First-principles data

We ran r2SCAN+rVV10 on HfCl4/Cu(111), clean surface (coverage 1.14 × 10¹⁴ cm⁻², molecular state) and found that its closest bonding distance of adsorbate Hf to surface Cu is 2.50 Å, its closest bonding distance of adsorbate Cl to surface Cu is 2.43 Å and its largest Δr(Hf–Cl) upon adsorption is 0.177 Å.